Formula  Space group  Case  Method  Result  measured
Ti₃SeS₂  #187  +0.5% uniaxial strain along [0001]  GFN1-xTB (tight binding)  density of states within about 0.2 eV of the Fermi energy 2.504 states/eV per atom; energy difference ΔE with respect to the unstrained lattice -0.237 meV atom⁻¹; σ (uniaxial, tension positive) 0.545 GPa  -
CrSe2  -  sheet  r²SCAN  density of states within about 0.2 eV of the Fermi energy 0.593 states/eV per atom; spin polarisation near the Fermi level 73.65 %; largest local magnetic moment (spin contribution) 2.649 μB  -
CoNiCuSn  #11  +1.5% uniaxial strain along [001], other dimensions held  vdW-DF-cx  density of states within about 0.2 eV of the Fermi energy 1.019 states/eV per atom; spin polarisation near the Fermi level -49.14 %; largest local magnetic moment (spin contribution) 1.190 μB  -
CoFe  #65  -  MS2  density of states within about 0.2 eV of the Fermi energy 0.526 states/eV per atom; mean Fermi speed 5.430 10⁵ m/s; spin polarisation near the Fermi level -42.40 %; largest local magnetic moment (spin contribution) 2.629 μB  CoFe (CuZn type, Pm-3m): ordered moment = 3 μB (for Fe, ordered state)
LiIn  #221  -  r²SCAN  density of states within about 0.2 eV of the Fermi energy 0.285 states/eV per atom; mean Fermi speed 12.98 10⁵ m/s  -
InTe₂  #164  +1% biaxial strain in the (001) plane  PW91  density of states within about 0.2 eV of the Fermi energy 0.601 states/eV per atom; energy difference ΔE with respect to the unstrained lattice 1.075 meV atom⁻¹; mean in-plane stress σ_∥ (positive = tensile) 0.485 GPa  -
Sc2MnS4Cl2  I4/mmm  +0.75% shear strain between [110] and [001]  PW91  density of states within about 0.2 eV of the Fermi energy 0.547 states/eV per atom; largest local magnetic moment (spin contribution) 3.259 μB  -
Co2Au3  R-3m  -  PBEsol  density of states within about 0.2 eV of the Fermi energy 1.167 states/eV per atom; spin polarisation near the Fermi level -75.11 %; largest local magnetic moment (spin contribution) 1.850 μB  -